| formula | case | theory | remark | quadrupole coupling C_Q of ¹⁷O [MHz] |
|---|---|---|---|---|
| amorphous InGaZnO4 (cooled at 3 K/ps) | O atom (bonded to 3 In and 1 Zn; 3.54 Å from the defect) at an O vacancy holding one H (charge -1; as H on metal; the missing O was bonded to 2 In and 1 Ga; nearest metals Ga at 1.7 Å, In at 1.8 Å, In at 2.2 Å, Ga at 3.3 Å and Zn at 3.5 Å) | HSE06 on r2SCAN geometries | such values missed their lab check; a learned potential made the glass; it may ionize in a larger cell; metals trap two of the electrons, and in HSE06 such forms are almost never as stable as charge +1 | -2.67 |